First-principles data

Cd6Te5Se (10-10) in P31m, No. 157, t_film = 20.8 Å by SCAN => EA 4.33 eV
TaNbAl6 (010) in C2/m, No. 12, t_film = 7.7 Å by PBE => specific surface energy 2.00 J m-2
MgAl (001) in Fd-3m, No. 227, t_film = 6.4 Å by LDA => theoretical E_g 0.00 eV [experiment: bulk MgAl (phase not stated): band gap = 0 eV (metallic, no gap)]
SnGe3 in C2/m, No. 12 by vdW-DF (remark: doubtful) => DOS near E_F (about ±0.2 eV) 0.043 states/eV per atom
elemental silicon-II (001), t_film = 5.3 Å by BLYP => DOS near E_F (about ±0.4 eV) 0.385 states/eV per atom
FePTe3, free-standing 2D crystal by SCAN => ionisation energy 5.26 eV
Sn6As3I2Cl in C2/m, neutral I-on-As antisite (site 2 of 2), 36-atom cell by PBEsol => DOS near E_F (about ±0.4 eV) 0.215 states/eV per atom
In3PAsSb in Imm2, (010) surface, 8.9 Å film by HSE06 => ionisation energy 5.08 eV
Pb2SnS2Se in P3m1, No. 156, neutral vacancy on the Pb sublattice (VPb) (next to 3 S and 3 Se), 24-atom cell, μ_i = μ_i(pure element) by RPBE (remark: doubtful: it includes the strain energy of another functional's geometry) => formation energy E_f 1.13 eV
Sr2Cl2BrI in R3m by PBE => cell volume per atom 35.6 Å^3/atom
Hf3Mo2WC3N3 in P31m, No. 157 by PBEsol => calculated density 12.50 g/cm³, average nearest-neighbor distance ⟨d_NN⟩ 2.196 Å, lattice parameter along the a axis 5.144 Å, unit-cell edge length c 5.736 Å, average distance from Mo to its 6 nearest neighbors 2.176 Å, average distance from W to its 6 nearest neighbors 2.166 Å
SnGeSi4 in Imm2, (010) surface, 6.0 Å film, hydrogen-capped by HSE06@PBE => ionisation energy 4.93 eV
Pb2TiSnO6 in Pmm2, No. 25, neutral vacancy on the O sublattice (VO) (site 4 of 5), 30-atom supercell by PBE => theoretical maximum gap around the Fermi energy 1.585 eV, theoretical HOMO-LUMO energy gap ΔE_HL 1.585 eV
LiCa3MgB3N6 in R-3m, No. 166 by LDA => theoretical maximum gap around the Fermi energy 1.982 eV, theoretical HOMO-LUMO energy gap ΔE_HL 1.982 eV
ScIn2GaO6 in R3, No. 146, Pb substituting for Ga (PbGa), substitution level 1/4 by PBE0 => theoretical maximum gap around the Fermi energy 1.663 eV, theoretical HOMO-LUMO energy gap ΔE_HL 1.224 eV, maximum local spin moment 0.148 μB
TaNbC in P3m1, No. 156 by rev-vdW-DF2 (remark: doubtful: it includes the strain energy of another functional's geometry) => enthalpy of formation -0.63 eV per atom
Ag2CuAl2 in Immm, No. 71 by PW91 => DOS near E_F (about ±0.2 eV) 0.294 states/eV per atom
zincblende aluminium arsenide in F-43m, No. 216, Si substituting for As (SiAs), substitution level 1/16 by PET-OMat-S (machine-learned potential) => substitution energy E_sub 1.78 eV
Cu2GaAlO4 in Pnnm, No. 58 by PBEsol (remark: without LO-TO splitting) => highest-frequency Γ mode without LO–TO splitting 773 cm^-1
alpha-HGaO2 in Pnma by HSE06@PBE => theoretical minimum direct band gap 5.381 eV [experiment: HGaO2 (α, orthorhombic, Pnma): optical gap = 5.27 eV (direct allowed, sol-gel film on quartz annealed at 300 C, UV-VIS absorption)]
GeC3O8 in C2, No. 5, Sb substituting for C (SbC) (site 2 of 2), substitution level 1/6 by PBEsol => lattice parameter along the a axis 6.475 Å, lattice parameter b 6.201 Å, unit-cell edge length c 6.403 Å, mean dopant–neighbour distance over the 4 closest atoms 2.026 Å, relative change in volume per atom 20.60 %
InGaSSe, free-standing 2D crystal by BLYP (remark: doubtful) => ionisation energy 5.80 eV
chalcopyrite cadmium germanium diarsenide, neutral antisite As on the Ge sublattice (AsGe), 32-atom supercell by r2SCAN => avg. 1NN radial relaxation around the defect (+ outward, − inward) 0.069 Å, maximum change in position of a host atom 0.069 Å
GaAl2Sb3 in P3m1, No. 156, neutral vacancy on the Sb sublattice (VSb) (next to 3 Al and 1 Ga), 24-atom supercell by LDA (remark: doubtful) => total spin magnetic moment of the cell 0.004 μB, maximum local spin moment 0.001 μB
H2Cd2O2BrCl (11-20) in P3m1, No. 156, t_film = 7.4 Å by HSE06 => theoretical minimum direct band gap 4.223 eV
4H-SiC in P63mc, N substituting for C (site 1 of 2), 1 in 16 by PBE => lattice parameter along the a axis 3.091 Å, unit-cell edge length c 10.09 Å, mean dopant–neighbour distance over the 4 closest atoms 1.929 Å, relative change in volume per atom -0.500 %
hafnium zirconate in Pmmn, No. 59 by r2SCAN (remark: doubtful: it includes the strain energy of another functional's geometry) => enthalpy of formation -3.82 eV per atom
Ge2SbGaTe5 in P3m1, No. 156 by r2SCAN+rVV10 => DOS near E_F (about ±0.4 eV) 0.344 states/eV per atom
RuNiSi (10-10) in P-62m, No. 189, t_film = 5.8 Å by PBEsol => specific surface energy 2.37 J m-2
SrPbZrTiO6 in Pmm2 by PBE0 => theoretical E_g 4.46 eV
Fe3Ni2 in R-3m, (0001) surface, 4.0 Å film by PBEsol => DOS near E_F (about ±0.2 eV) 1.150 states/eV per atom, electron spin polarization in an energy window around E_F -68.81 %, maximum local spin moment 2.721 μB
HfZrSn2S8 in C222 by r2SCAN => cell volume per atom 25.6 Å^3/atom